Calculated properties

## heavily N-doped 4H-SiC (P6_3mc) with 2.08% substitution on the C sublattice (1.0×10²¹ cm⁻³), periodically repeated neutral dopants, k site coordinated by 4 Si, r2SCAN lattice constants of the pristine host, site symmetry 3m, no SOC
DFT-r2SCAN results
remark: not checked against measurements; another form is close in energy, and other methods may prefer it
E_F − E_C: 0.348 eV